We ran ωB97M-V//r²SCAN+rVV10 on the etch step (*NH)(*O)2SiF + HF(g) + HF(g) → (*O)2SiF2···*NH2 + HF(g) (HF adding across the Si-N back bond, with a second HF as the proton's relay; NH in place of one of the site's O neighbours) on α-cristobalite SiO2(101) with 4.9 ≡Si-OH per nm² (one OH per surface Si bearing it) (simulation cell with a 1.63 nm² cross-section parallel to the surface) (remark: not checked against measurements; a better way to the gas may need less) and found that its desorption energy of the gaseous product is 0.47 eV.